DFT results

Compound & Space group & Case & Functional & Remark & Result \\
\hline
rutile SnO$_{2}$ & P4$_{2}$/mnm, No. 136 & La substituting for Sn, charge -1, no free-carrier scattering, averaged over directions & r²SCAN + T-matrix and Boltzmann transport & this method missed its lab check on dopants that give free carriers; the defect's scattering is probably a little low & κ$_{L}$ at 300 K with 1 × 10¹⁷ defects/cm³ 47.1 W/m·K; lattice component of the thermal conductivity at 300 K with 1 × 10¹⁸ defects per cm³ 46.7 W/m·K; κ$_{L}$ at 300 K with 1 × 10¹⁹ defects/cm³ 43.7 W/m·K; phonon thermal conductivity at 300 K and a defect density of 1 × 10²⁰ cm⁻³ 30.2 W/m·K; lattice thermal conductivity (LTC) with 1 × 10^21 defects/cm^3 at T = 300 K 11.6 W/m·K \\
bare RuAl(110) & - & ordered monolayer of the thiol C12H26S (R-SH → RS* + ½ H2, R = dodecyl), 3.19 molecules per nm², 2 per cell & optB88-vdW on rev-vdW-DF2 geometries & this kind of calculation missed its lab check; r2SCAN+rVV10's magnetism here may be an artefact; such changes were mostly too negative; noisy by about 0.05 eV & WF shift vs. uncoated substrate -1.14 eV \\